PBEsol ΔSCF on r²SCAN+rVV10 geometries gives an N atom (in C6H16NSi; bonded to 2 C and Si; accepting an H bond from O) of the adsorbed product of the step O-H* + SiMe3(NEt2) → O-SiMe2(NEt2)* + CH4 on am-SiO₂ with a surface OH concentration of 4.1 per nm² (at a coverage of 0.69/nm²) (remark: not checked against measurements; one small patch, and a learned potential made the glass; the surface is metastable, as it has a lower form; the product may have lower forms) a core-level N 1s binding-energy shift (relative to N bonded to 2 C and Si in gaseous SiMe3(NEt2)) of 0.67 eV.